Formula  Space group  System  Method  Remark  Result  experimental value
Al4AgCaGe2  R-3m  -  PET-OMat-S (machine-learned potential)  -  compression modulus 62 GPa  -
HgGa4As4S  R3m  +2.4% biaxial strain in the (10-10) plane, other dimensions held  PBEsol  -  strain-induced change in total energy 12.43 meV/atom; average in-plane stress (tensile positive) 3.530 GPa  -
Pd2Co7La3  R-3m  same cell size and shape as La3Ir7Pd2  LDA  -  density of states N(E) averaged over approximately EF ± 0.4 eV 1.468 states/eV per atom; spin polarization ratio near the Fermi energy -62.12 %; maximum spin magnetic moment on a single atom 1.318 Bohr magnetons  -
TiV2Ta3Ge3  Amm2  +2.25% shear strain between [001] and [100]  PET-OMat-S (machine-learned potential)  -  strain-induced change in total energy 2.635 meV/atom; stress in shear 2.353 GPa  -
GaCu3  Fm-3m  -  r2SCAN  -  E_form -0.09 eV per atom  -
FeMoTi6  I4/mmm  +0.75% uniaxial deformation along [001]  r2SCAN  -  unit cell dimension a 4.348 Å; cell length c 13.43 Å; density ρ 5.742 g cm⁻³; average nearest-neighbour interatomic distance 2.685 Å; distance from molybdenum to the closest atom in its first coordination shell 2.621 Å; distance from molybdenum to the furthest atom in its first coordination sphere 2.621 Å  -
NiCoFeMn  R3m  +4.5% equibiaxial strain in (0001), other strain components zero  optPBE-vdW  -  density of states N(E) averaged over approximately EF ± 0.2 eV 1.454 states/eV per atom; mean Fermi speed 2.361 10⁵ m/s; spin polarization ratio near the Fermi energy -18.70 %; maximum spin magnetic moment on a single atom 2.431 Bohr magnetons  -
TaNbC2  P-6m2  at 10 GPa  optB88-vdW  without LO-TO splitting  highest optical phonon frequency at Γ 756 cm⁻¹  -
dolomite-type Mg0.5Cd0.5CO3  R-3  -1.5% uniaxial deformation along [11-20]  HSE06  -  computed minimum vertical band gap 6.511 eV  -
LiInGa4Se8  P-42m  -  HSE06  -  computed E_gap 1.76 eV  -
CGa4Cl6O  R3m  -  optB86b-vdW  -  directionally averaged hole effective mass (harmonic mean) 1.148 m_0  -
Ir4ScMg  F-43m  -1% uniaxial deformation along [111]  PET-OMat-S (machine-learned potential)  -  volume 16.7 Å3/atom  -
ordered LiMg0.5Cd0.5As  P-4m2  -  r2SCAN  without LO-TO splitting  highest optical phonon frequency at Γ 375 cm⁻¹  -
PtCePO  P4/nmm  at 16 GPa  HSE06  -  density of states N(E) averaged over approximately EF ± 0.2 eV 0.557 states/eV per atom  -
Fe3Ge  Pm-3m  +2% uniaxial strain along [001]  PBEsol  -  μ_orb of the most magnetic element 0.057 Bohr magnetons; strain-induced change in total energy 1.411 meV/atom; stress along the uniaxial loading direction (positive for tension) 2.240 GPa  -
FeCo3Hf2  R-3m  -  SevenNet-l3i5 (machine-learned potential)  -  elastic stiffness coefficient c44 41.32 GPa; Hill-averaged Poisson ratio 0.370; polycrystalline longitudinal sound velocity 4.518 km s⁻¹; vt (polycrystal) 2.052 km s⁻¹; Debye temperature from elastic wave velocities 287.3 K  -
TiSnO4  Cc  -  SCAN  doubtful  directionally averaged hole effective mass (harmonic mean) 4.404 m_0  -
CoAu2Sr2O2Se2  I4/mmm  -  PBEsol  -  E_form -1.21 eV per atom  -
Nb3TiP4  Pmm2  -  PET-OMat-S (machine-learned potential)  -  volume 15.3 Å3/atom  -
MnTiF6  Fm-3m  -1% biaxial strain in the (111) plane  PBEsol  -  unit cell dimension a 7.889 Å; density ρ 2.934 g cm⁻³; average nearest-neighbour interatomic distance 1.899 Å; distance from manganese to the closest atom in its first coordination shell 2.070 Å; distance from manganese to the furthest atom in its first coordination sphere 2.070 Å; strain perpendicular to the (111) plane 1.432 %  unstrained MnTiF6 (VF3 type, R-3c): density = 3.09 g/cm³ (powder, X-ray density)
ErTaO4  P2/c  -  SOGGA  -  magnetic moment 0.50 μB/atom  -
ordered Cd0.75Zn0.25S0.75Te0.25  P3m1  at 1 GPa  HSE06  -  volume 25.8 Å3/atom  -
Ti2TaC  P63/mmc  at 10 GPa  PET-MAD-S 1.6 (machine-learned potential)  -  volume 13.5 Å3/atom  -
Co3Mo  P-6m2  -  r2SCAN+SOC  -  magnetic moment 1.17 μB/atom  -